First-principles data

We ran hybrid DFT (HSE06) on a copper substitutional on silicon (Cu_Si) in GeSi3 [No. 115] (at the 2g position of the ordered alloy, a site surrounded by 2 Si and 2 Ge atoms at 2.38 Å on average) (remark: this method missed its lab check on levels) and found that its PL FWHM (300 K, hole capture, initial charge -1) is 0.17 eV.

When an antimony substitutional on magnesium (Sb_Mg) in Mg3CdTe4 [No. 215] (chemically ordered alloy) is calculated with hybrid DFT (HSE06), the PL FWHM (300 K, hole capture, initial charge 0) is 0.49 eV.

We ran DD-RSH-CAM on Ge on Zn's site in MgZn7Se8 [F-43m] (an ordered alloy, on the 4b site with 4 Se neighbours at a mean 2.47 Å) and found that its photoluminescence linewidth at 300 K for recombination of a conduction-band electron with the defect in charge state +2 is 0.44 eV.

When Ta on Zn's site in MgZnO2 [Pmc21] (an ordered alloy) is calculated with hybrid DFT (HSE06) (remark: a lower state may be missing), the PL FWHM (300 K, hole capture, initial charge +2) is 0.43 eV.

When a manganese interstitial defect (Mn_i) in zircon-type hafnium silicate is calculated with hybrid DFT (HSE06) (remark: a lower state may be missing; this method missed its lab check on levels), the PL FWHM (300 K, hole capture, initial charge +1) is 0.67 eV.

We ran DD-RSH-CAM on Ir on Zn's site in Zn4SeS3 [P-43m] (an ordered alloy) and found that its photoluminescence linewidth at 300 K for recombination of a conduction-band electron with the defect in charge state +1 is 0.37 eV.

We ran hybrid DFT (HSE06) on an iridium substitutional on titanium (Ir_Ti) in tetragonal barium titanate [No. 99] (remark: the perfect host is probably unstable at 0 K; a charge may not be stable) and found that its photoluminescence linewidth at 300 K for recombination of a conduction-band electron with the defect in charge state +1 is 0.66 eV.

When a gallium substitutional on germanium (Ga_Ge) in Ge4SeS3 [No. 2] (ordered-alloy cell, site 2i, S coordination number 3, mean interatomic distance to these S atoms 2.44 Å) is calculated with hybrid DFT (HSE06) (remark: a charge may not be stable; not checked against measurements), the photoluminescence linewidth at 300 K for recombination of a conduction-band electron with the defect in charge state 0 is 0.38 eV.

We ran DD-RSH-CAM on a calcium substitutional on germanium (Ca_Ge) in rutile germanium dioxide and found that its photoluminescence linewidth at 300 K for recombination of a conduction-band electron with the defect in charge state -1 is 0.79 eV.

When a palladium substitutional on magnesium (Pd_Mg) in MgZnSe2 [No. 115] (chemically ordered alloy) is calculated with DD-RSH-CAM, the PL FWHM (300 K, hole capture, initial charge -1) is 0.33 eV.

When Au on Mo's site in α-MoO3 [Pnma] is calculated with hybrid DFT (HSE06), the photoluminescence linewidth at 300 K for recombination of a conduction-band electron with the defect in charge state +1 is 0.63 eV.

When a potassium substitutional on indium (K_In) in InAl3P4 [No. 215] (chemically ordered alloy) is calculated with DD-RSH-CAM, the photoluminescence linewidth at 300 K for recombination of a conduction-band electron with the defect in charge state 0 is 0.27 eV.